First-principles data

Calculations on CoMo3B3 [Cmcm, orthorhombic] with r2SCAN yield a states at the Fermi level of 0.46 per eV per atom.
With r2SCAN+rVV10, we obtain for Zr4ScTe8 [R-3m, rhombohedral] a states at the Fermi level of 0.47 per eV per atom.
Calculations on Bi3Cs2 [Fmmm, orthorhombic] with r2SCAN+rVV10 yield a states at the Fermi level of 0.050 per eV per atom.
Calculations on Ag4HfF10 [I4/m] with r2SCAN yield a states at the Fermi level of 0.38 per eV per atom.
Calculations on Al5Fe2La [Immm, orthorhombic] with r2SCAN yield a states at the Fermi level of 0.42 per eV per atom.
Calculations on V2YB6 [P6/mmm, hexagonal] with r2SCAN yield a states at the Fermi level of 0.27 per eV per atom.
With r2SCAN, we obtain for MnTi4Hf [C2/m, monoclinic] a states at the Fermi level of 0.71 per eV per atom.
Calculations on CoNi2Pd3 [Pmmn] with r2SCAN yield a states at the Fermi level of 0.68 per eV per atom.
With r2SCAN, we obtain for YCu2Sn [P63/mmc] a states at the Fermi level of 0.47 per eV per atom.
With r2SCAN, we obtain for Cu2La2Si [Cmmm, orthorhombic] a states at the Fermi level of 0.60 per eV per atom.
Calculations on Au3Ba4Ge20 [Pm-3n, cubic] with r2SCAN yield a states at the Fermi level of 0.28 per eV per atom.
With r2SCAN+rVV10, we obtain for Y2Te [Pnma] a states at the Fermi level of 0.70 per eV per atom.
With r2SCAN, we obtain for SnAg2Y3 [Cmmm, orthorhombic] a states at the Fermi level of 0.79 per eV per atom.
With r2SCAN, we obtain for Nb5Fe4Si4 [I4/m] a states at the Fermi level of 0.44 per eV per atom.
Calculations on AgRuPu2 [P4/mmm, tetragonal] with r2SCAN yield a states at the Fermi level of 1.06 per eV per atom.
With r2SCAN, we obtain for AlZn2Ca [Cmcm, orthorhombic] a states at the Fermi level of 0.35 per eV per atom.
With r2SCAN, we obtain for WVNbTa [Pmmm, orthorhombic] a states at the Fermi level of 0.74 per eV per atom.
With r2SCAN, we obtain for HfTi3Ru4 [Pmmm] a states at the Fermi level of 0.23 per eV per atom.
Calculations on In4Ag2RhBa [R-3m, rhombohedral] with r2SCAN yield a states at the Fermi level of 0.35 per eV per atom.
With r2SCAN, we obtain for PbAgNa2F6 [R3, rhombohedral] a states at the Fermi level of 0.28 per eV per atom.
Calculations on Mg23Ca6 [Fm-3m, cubic] with r2SCAN yield a states at the Fermi level of 0.56 per eV per atom.
Calculations on ZnRh2 [C2/m, monoclinic] with r2SCAN yield a states at the Fermi level of 0.90 per eV per atom.
Calculations on LiNd4Ge4 [Pnma] with r2SCAN yield a states at the Fermi level of 0.41 per eV per atom.
Calculations on SnZrMg2 [P4/mmm, tetragonal] with r2SCAN yield a states at the Fermi level of 0.37 per eV per atom.
With r2SCAN, we obtain for AgZr6Sb2 [P-62m, hexagonal] a states at the Fermi level of 0.75 per eV per atom.
Calculations on Ba5Sr2In5 [R-3m] with r2SCAN yield a states at the Fermi level of 0.68 per eV per atom.
Calculations on Ta2TiIn2S6 [C2/m, monoclinic] with r2SCAN yield a states at the Fermi level of 0.34 per eV per atom.
With r2SCAN, we obtain for Ru2AgCsO8 [R-3, rhombohedral] a states at the Fermi level of 0.46 per eV per atom.
With r2SCAN+rVV10, we obtain for Cd6Eu11Sb12 [C2/m, monoclinic] a states at the Fermi level of 0.16 per eV per atom.
Calculations on Zn5AgSr2 [Cmcm, orthorhombic] with r2SCAN yield a states at the Fermi level of 0.47 per eV per atom.
Calculations on PuTh2Cs3Se6 [C2/m, monoclinic] with r2SCAN+rVV10 yield a states at the Fermi level of 0.39 per eV per atom.
With r2SCAN, we obtain for Rh3Zr4Ge [Pm, monoclinic] a states at the Fermi level of 0.55 per eV per atom.